1. amorphous InGaZnO4, In atom (bonded to 6 O; 3.47 Å from the defect) at an O vacancy holding one H (charge +1; as H on metal; the missing O was bonded to 2 Ga and 1 Zn; nearest metals Ga at 1.8 Å, Zn at 2.0 Å, Ga at 2.8 Å, In at 2.9 Å and In at 3.4 Å): r2SCAN meta-GGA (remark: not checked against measurements; a learned potential made the glass; includes a lasting rearrangement of the glass; without the cell's charged background, about 0.2 eV higher per unit of positive charge; with the core hole its sign may differ) initial-state In 1s binding-energy shift (relative to its element's mean in the defect-free film) -0.21 eV, initial-state In 1s binding-energy shift (relative to the same atom without the defect) -0.01 eV